DFT results

compound, system, theory, magnetic moment of the Mn solute [μ_B]
Mn on the Si site at the Σ3 (112)[1-10] symmetric tilt GB in CaF₂-type CoSi2, boundary loaded with 2.89 solute atoms per nm², DFT-LDA, 2.38
Mn at the (11-24)[1-100] symmetric tilt grain boundary in hcp Ru, "occupying Ru lattice sites, 3.1 solutes per nm²", DFT-LDA, 2.82